DFT results

compound; case; theory; remark; E_V-referenced ε(+6/+4) of bixbyite In2O3 [eV]
near-interface C_O defect in a-Al2O3/In2O3(001) (bixbyite); 0.4 angstroms inside the Al2O3 (amorphous) from interface 1; r2SCAN; "one site in one model; the defect moves or rebonds away from this site; includes a wider rearrangement of the stack; the same calculation in HSE06 missed its lab check"; 0.79